Calculations on L12 Cu3Au (Pm-3m) with r2SCAN meta-GGA (remark: without LO-TO splitting) yield a maximum zone-center phonon frequency (no LO-TO splitting) of 216 1/cm.
Calculations on BiCu2O2(AsO4) (Pnma) with r2SCAN meta-GGA (remark: without LO-TO splitting) yield a maximum zone-center phonon frequency (no LO-TO splitting) of 871 1/cm.